DFT results

Q: What does r²SCAN molecular dynamics give for the recoil ejection of F from the surface of surface obtained by adding 9.4 F atoms per nm² to bare Al(100) (kick along the outward normal to the F atom, which has 1 F-Al bond to the surface and is outermost, 1.27 nm² cell at 0 K, one trajectory after a recoil of 8.417 eV)?
A: The maximum restoring force F_max on F is 4.47 eV/Å, the displacement of F along the outward surface normal at the maximum restoring force is 0.62 Å, the emission angle with respect to the normal at the moment the fluorine escapes the surface is 20 °, the tangential kinetic energy of the fluorine atom as it breaks free of the surface is 0.14 eV, the substrate kinetic energy as the fluorine atom escapes from the surface is 0.67 eV and the maximum displacement magnitude among slab atoms when the F recoil has just cleared the surface is 0.52 Å.

Q: What does LC-ωPBE-D3(BJ)/SMD//B3LYP-D4 give for the aqueous oxidation of the Si-Ge bond of SiH2(GeH3)-GeH3 (a cluster model of SiGe) by H2O2 (2 further explicit waters, etchant at 1 mol/L, an alternative to the lowest path found, one-step oxidation) (remark: this method missed its lab check; ωB97M-V's barriers for Ge and SiGe are far above those from measured etch rates)?
A: The maximum Gibbs energy rise from the reactants or any minimum to a later transition state at 25 °C is 161.2 kJ mol⁻¹.

Task: estimate the rev-vdW-DF2 result for the reaction CoCp(CO)2* → Co(CO)2* + (Cp)* on Si-terminated CoSi2(111) precovered with 2.0 (Cp) per nm² (1.49 nm² cell) (remark: this method missed its lab check on clean surfaces' barriers; the layer rearranges into a higher form than its reference, and a lower one may exist; the search may have missed a lower arrangement of the layer; DFT didn't follow the whole path; the clean surface's value is doubtful).
Answer: ΔETS relative to the clean surface (gas-phase reference for both) 0.73 eV

Task: estimate the HSE06 on r²SCAN geometries result for an O atom (bonded to 1 In and 2 Zn; 3.52 Å from the defect) at an O vacancy (charge 0; the missing O was bonded to 1 In and 2 Zn; nearest metals In at 1.2 Å, Zn at 1.8 Å, Zn at 1.8 Å, In at 3.4 Å and Zn at 3.5 Å) in a-InZnO (In:Zn = 1:1) (remark: such values missed their lab check; a learned potential made the glass).
Answer: NQCC C_Q for ¹⁷O 4.25 MHz